{"formula": "Ti8ZnPt3", "sg": "C2/m", "xc": "PBEsol", "average volume per atom [A^3/atom]": 16}
{"formula": "trigonal ZnAsSe", "sg": "P-3m1", "xc": "LDA", "average volume per atom [A^3/atom]": 25}